Simulation summary

* Ge-O bond breaking by HF(aq) plus H$_{3}$O⁺(aq) in GeO$_{2}$ modeled as a GeCl$_{3}$-OGeH$_{3}$ cluster, associative reaction path, 1 M etchant as a preformed complex, 3 added explicit waters: ωB97M-V/C-PCM//B3LYP-D4 (remark: this method missed its lab check) free energy of the pre-reaction complex with respect to the isolated reactants at 25 °C 50.5 kJ/mol, Gibbs free energy of the first transition state (Ge-F bond formation and H transfer) relative to the separated reactants at 25 °C 59.7 kJ/mol, relative Gibbs energy of intermediate 1 (adduct, 25 °C, separated reactants = 0) 52.2 kJ/mol, Gibbs free energy of the second intermediate (adduct) relative to the separated reactants at 25 °C 44.0 kJ/mol, Gibbs energy at 25 °C of the third activated complex (formation of the Ge–O bond and transfer of hydrogen) taking the separated reactants as zero 46.8 kJ/mol, Gibbs free energy of the third intermediate (adduct) relative to the separated reactants at 25 °C 39.8 kJ/mol
* gas-phase reaction Ta(NtBu)H(NMe2)2 → Ta(NtBu)(NMe2) + HNMe2: PBE0-D3(BJ) magnitude of the imaginary frequency at the transition state 1017 1/cm, internuclear distance of the partially broken Ta-H bond in the activated complex 1.955 Å, internuclear distance of the partially broken Ta-N bond in the activated complex 2.089 Å, N···H separation in the TS structure for the nascent bond 1.253 Å
* (101) surface of α-cristobalite SiO$_{2}$ with a single-silanol density of 4.9 nm⁻², etch step (*O)2TiF2 + H2O(g) → (*O)TiF2(OH) + *OH (H2O breaking the Ti-O back bond; once the site has reacted with 1 HF; Ti in place of the reacting Si atom; the site also has a dative bond to *OH), 1.63 nm² surface cell: RPBE//r2SCAN+rVV10 (remark: not checked against measurements; other bonds change too) reaction energy at the most favourable site found (product relative to separated reactants) 0.38 eV
* bare W(110) versus amorphous SiO2 with 4.1 OH per nm², initial uptake of tricarbonyl(trimethylenemethane)ruthenium after the inhibitor 3-hexyne (100 Pa; a full layer wherever it stays), precursor at 10 Pa: transition-state theory on rev-vdW-DF2//r2SCAN+rVV10 (no better than guessing on published processes) (remark: this method missed its lab check on sticking probabilities; first steps on ideal surfaces, not a film's selectivity; one patch of a glass that a learned potential made; the limits are for a further step that takes 1 s or no time; the reference surface relaxed to a lower form; the slab has a lower form; this approach missed its lab check on selectivity; uptake on W(110) is rough) lower bound on log10 of the ratio of uptake rates, W(110) to SiO$_{2}$, at 250 °C -21.8, lower bound on log10 of the ratio of uptake rates, W(110) to SiO$_{2}$, at 350 °C -18.6, upper limit of log10 of the uptake rate on W(110) over that on SiO$_{2}$ at 250 °C -19.5, upper limit of log10 of the uptake rate on W(110) over that on SiO$_{2}$ at 350 °C -14.5
* reaction Ni(Cp)* → Ni* + (Cp)* on Al/Ni-terminated NiAl(110) precovered with 12.8 Al per nm², surface cell area 0.94 nm²: optB88-vdW//rev-vdW-DF2 (remark: the same calculation in rev-vdW-DF2 missed its lab check on clean surfaces' barriers; the barrier may be too high, as the path starts above the reactants' lowest state; the saddle is mainly another motion than the bond's breaking; it binds differently on the clean surface) change in apparent activation energy relative to the clean surface, both measured from the gas phase -1.49 eV
* gas-phase dissociative ionization e⁻ + HtBu-amd → (CH3)2CNHC(CH3)NC(CH3)3 + CH3⁺ + 2 e⁻, parent molecule: N,N'-di-tert-butylacetamidine: PBE0-D3(BJ)//ωB97X-D3(BJ) thermodynamic threshold (T = 0 K) 13.31 eV
* interstitial O$_{2}$ molecule in a-InGaZnO of composition In:Ga:Zn = 2:1:1, at the edge of a void, where it stays an S = 1 O$_{2}$ molecule at net charge 0, one O with no metal neighbor and the other attached to Zn at 2.49 Å: DD-PBE0 (remark: a learned potential made the glass; not checked against measurements, and a related check on crystals missed; one site in one model) effective electron correlation energy (U) 0.40 eV
* gaseous SnCl3(OCH2CF3)⁻, doublet, anion of: trichloro(2,2,2-trifluoroethoxo)tin: ωB97X-D3(BJ) largest angle subtended at Sn by Cl and O 98 degrees
* CoSi$_{2}$ (cobalt disilicide) [Fm-3m, cubic], unsupported (111) film with a thickness of 1.23 nm, made, 12-atomic-layer slab, both surfaces Si-terminated, unrelaxed spacing of 0.77 Å to the subsurface Co layer, ordered F adlayer (8.2 atoms/nm²) on the top surface, T = 300 K, transport along [10-1]: r2SCAN (remark: not checked against measurements) ballistic conductance per unit width at E − E$_{F}$ = -0.2 eV 12.0 G₀/nm, ballistic conductance per unit width at E − E$_{F}$ = -0.1 eV 12.1 G₀/nm, ballistic conductance per unit width at E − E$_{F}$ = +0.1 eV 9.96 G₀/nm, ballistic conductance per unit width at E − E$_{F}$ = +0.2 eV 8.72 G₀/nm
* BN (boron nitride) [F-43m, cubic], $\mathrm{H_{i}}$ defect: HSE06 (remark: a charge may not be stable; the host's gap may be too narrow; not checked against measurements) (+/0) level relative to the valence band maximum 3.92 eV, donor ionization energy (+/0) 1.87 eV, acceptor ionization energy (0/−) 3.93 eV, (0/−) level's depth below the conduction band minimum 1.86 eV
* IrLi [P-6m2, hexagonal]: r2SCAN + spin-orbit coupling + Boltzmann transport (remark: the same calculation in r2SCAN missed its lab check) a-axis phonon-limited resistivity at 295 K 10.8 uOhm cm, electron-phonon resistivity at 295 K along [001] 1140 uOhm cm, direction-averaged phonon-limited resistivity at 295 K 16.1 uOhm cm
* gaseous MoCpCl(CO)2, name: dicarbonylchloro(cyclopentadienyl)molybdenum: r2SCAN-D4//ωB97X-D3(BJ) (remark: not checked against measurements) vertical detachment energy of the anion 2.41 eV
* free pair of neutral rubidium and cesium atoms, lowest-lying state found, measured from the free-atom dissociation limit: scalar-relativistic r2SCAN (remark: not checked against measurements) energy relative to the separated atoms at R = 1.4 Å 71.17 eV, energy relative to the separated atoms at R = 1.5 Å 52.45 eV, energy relative to the separated atoms at R = 1.6 Å 38.62 eV, energy relative to the separated atoms at R = 1.8 Å 20.96 eV, energy relative to the separated atoms at R = 2 Å 11.53 eV, energy relative to the separated atoms at R = 2.2 Å 6.386 eV
* free pair of neutral chlorine and cobalt atoms, lowest state found, impact parameter b = 0, vs. E$_{cm}$: scalar-relativistic CCSD(T) (remark: not checked against measurements) r$_{min}$ at 1000 eV 0.4786 Å, r$_{min}$ at 3000 eV 0.3216 Å
* non-crystalline HfO$_{2}$ with 6.7 surface OH groups per square nanometer, reaction O-H* + Hf(NMe2)4 → O-Hf(NMe2)3* + HNMe2 (Hf(NMe2)4 = tetrakis(dimethylamido)hafnium) at a full inhibitor layer of methanethiol (bound by MeSH + OH* → CH3S* + H2O; 3.3 per nm²), less one molecule per cell,, 1.19 nm² supercell: ωB97M-V//r2SCAN+rVV10 (remark: not checked against measurements; one patch of a glass that a learned potential made) ΔE‡ relative to the separated reactants -1.21 eV, activation barrier relative to the adsorbed state 0.12 eV, ΔE‡ shift of the TS level by the inhibitor (inhibited − uninhibited, best site on each) 0.91 eV, reaction energy from the separated reactants to the adsorbed products -2.09 eV, reaction energy including product desorption, relative to the separated reactants -1.91 eV
* RuAl (ruthenium monoaluminide) [Pm-3m, cubic], free-standing [100] NW (diameter 1.47 nm), 38 atoms per unit cell, composition Al$_{19}$Ru$_{19}$, T = 300 K, transport along the wire axis: RPBE on rescaled r2SCAN geometries (remark: not checked against measurements; functionals differ widely on its moments; the k-mesh may miscount a channel; another spin state competes) ballistic Landauer conductance 21.0 G₀, conductance per unit cross-section in the ballistic limit 0.940 ×10¹⁵ S/m², Sharvin conductance per unit area relative to the bulk value 0.757, fraction of bulk conductivity at the same constant scattering time 0.449, majority-spin fraction of the ballistic conductance 49 %
* SiHBr(a) → SiH(a) + Br(a) on the Si-terminated (10-12) face of NbSi$_{2}$: RPBE//rev-vdW-DF2 (remark: not checked against measurements) reaction energy for separately adsorbed reactants and products -0.52 eV
* dissociation of TiFCl$_{2}$ into TiFCl and Cl in the gas phase: ωB97M-V//ωB97X-D3(BJ) (remark: not checked against measurements) energy required to break the bond at T = 0 K 4.61 eV
* amorphous InGaZnO_x (In/Ga/Zn molar ratio 2/3/1), In atom (bonded to 5 O; to 6 O without the defect; 2.50 Å from the defect) at an O vacancy holding two H (charge +2; as one H on metal and a hydroxyl; the missing O was bonded to 2 In, 1 Ga and 1 Zn; nearest metals Ga at 1.8 Å, In at 2.2 Å, Zn at 2.5 Å, In at 2.5 Å and In at 3.6 Å): LAK on r2SCAN geometries (remark: such values missed their lab check, which had only other elements; a learned potential made the glass) C_Q(¹¹⁵In) 211 MHz
* rutile stannic oxide, ($\mathrm{Sb_{Sn}}$–$\mathrm{Zn_{Sn}}$) defect complex, charge -1, atom: Zn with 6 O at 2.07 to 2.18 Å, part of the defect: r2SCAN net Bader charge on Zn in the ground state 1.43 e
* loss of F⁻ from GeF$_{3}$(OH) on gas-phase electron attachment to leave neutral GeF$_{2}$(OH): ωB97M-V//ωB97X-D3(BJ) (remark: not checked against measurements) thermodynamic threshold (T = 0 K) 1.94 eV
* Ga$_{9}$Pt$_{2}$Y$_{3}$ [Immm, orthorhombic], r²SCAN geometry, a < b < c setting: HSE06 ballistic-limit conductance per cross-sectional area, current crossing the (111) plane 0.412 ×10¹⁵ S/m²
* dissociation of NbO$_{2}$ into NbO and O in the gas phase: ωB97M-V//ωB97X-D3(BJ) (remark: not checked against measurements) energy required to break the bond at T = 0 K 6.37 eV
* formation of the SbF$_{2}$⁺/O⁻ ion pair in electron collisions with free SbOF$_{2}$ molecules: B2GP-PLYP-D3(BJ)//ωB97X-D3(BJ) (remark: not checked against measurements) thermodynamic threshold (T = 0 K) 10.33 eV